| compound | space group | case | theory | remark | result |
|---|---|---|---|---|---|
| CdSn5S6 | C2/m | - | evGW@r²SCAN | - | theoretical band gap 0.4 eV |
| MgInSnBi intermetallic | P4mm | - | PET-MAD-S 1.6 (machine-learned potential) | without LO-TO splitting | highest zone-center phonon frequency 183 cm⁻¹ |
| CoPdNi intermetallic | P3m1 | gold-for-palladium substitution (site 1 of 4), with 25% gold | PBEsol | doubtful | net spin moment of the cell 10.49 μB |
| Na2AgCl3 (sodium silver chloride) | Immm | - | HSE06 | - | lattice constant a 4.000 Å; lattice constant b 5.626 Å; lattice constant c 11.91 Å; density 3.225 g/cm³; mean distance to the nearest neighbour 2.808 Å; shortest distance between two atoms 2.807 Å |
| Cu2CdSnSSe3 | Cm | arsenic-for-selenium substitution (site 2 of 2), 1/12 substitution | r²SCAN | - | lattice constant a 8.135 Å; lattice constant b 8.185 Å; lattice constant c 6.968 Å; mean distance from the doped site to its 4 nearest neighbours 2.457 Å; change in volume per atom -0.171 % |
| V10Mn | C2/m | (001) surface, 4.9 Å film | PBEsol | - | net magnetic moment 0.3 μB per atom |
| Ni2AuZn intermetallic | I-4m2 | - | SevenNet-l3i5 (machine-learned potential) | - | volume 13 Å³ per atom |
| rhombohedral BaBiO3 | R-3 | Na substituting for Bi (site 2 of 2), 1 in 8 | SevenNet-0 (machine-learned potential) | - | substitution energy 0.2 eV |
| Hf5TaC4N2 | P-3m1 | sodium-for-hafnium substitution (site 3 of 3), 1/15 substitution | HSE06 | - | substitution energy 3.8 eV |
| L12 Pt3Ag | Pm-3m | (311) surface, 7.1 Å film | SOGGA | doubtful | density of states within about 0.2 eV of the Fermi level 1.232 states/eV per atom |
| beta-Si3N4 | - | niobium-for-silicon substitution, with 8.33% niobium | r²SCAN-L | - | net spin moment of the cell 1 μB |
| RuCo3CuAl3 intermetallic | P4mm | neutral ruthenium-on-aluminum antisite defect (next to 8 Al, 4 Co, 1 Cu and 1 Ru), 32-site supercell | HSE06 | - | density of states within about 0.4 eV of the Fermi level 0.259 states/eV per atom; spin polarisation near the Fermi level -6.17 %; net spin moment of the cell 20.96 μB; largest spin moment on one atom 2.189 μB |
| L1₁-ordered PtCu | - | cadmium-for-platinum substitution, with 12.5% cadmium | r²SCAN | - | density of states within about 0.4 eV of the Fermi level 0.479 states/eV per atom |
| Sn2GeSi | Pm | (010)-oriented surface, film thickness: 6.4 Å, termination: H | PBEsol | - | ionization potential 5.0 eV |
| TiPdZn2 | F-43m | (110) surface, 6.5 Å film | HSE06 | - | work function 4.2 eV |
| Ir5Rh4 intermetallic | I4/mmm | (100)-oriented surface, 8.1 Å slab | r²SCAN | - | work function 4.6 eV |
| AuCu3 intermetallic | P6_3/mmc | manganese-for-copper substitution, 1/18 substitution | HSE06 | - | substitution energy -0.3 eV |
| Zr6MnPb2 | P-62m | - | HSE06 | - | volume 22 Å³ per atom |
| InGaZnO4 | R3m | Sc substituting for Zn, 1 in 4 | r²SCAN | - | substitution energy -3.7 eV |
| BaH2I2O7 | C2/c | bromine-for-oxygen substitution (site 4 of 4), 1/14 substitution | mBEEF | doubtful | net spin moment of the cell 1 μB |
| Zr2TiN (zirconium titanium nitride) | Immm | neutral titanium interstitial, 36-atom cell, chemical potentials of the pure elements | PET-OMat-S (machine-learned potential) | - | formation energy 3.6 eV |
| La2AgCu4Ge3 (lanthanum silver copper germanide) | P-4m2 | gallium-for-germanium substitution (4-fold site), 1/12 substitution | HSEsol | - | density of states within about 0.4 eV of the Fermi level 0.320 states/eV per atom |
| Y2NiF8 (yttrium nickel fluoride) | C2/m | (110)-oriented surface, 16.5 Å slab | PBEsol | - | largest spin moment on one atom 1.676 μB |
| TiVRuSn intermetallic | F-43m | - | PBEsol+SOC | - | density of states within about 0.2 eV of the Fermi level 0.301 states/eV per atom; largest spin moment on one atom 2.187 μB; largest orbital moment on one atom, in size 0.006 μB |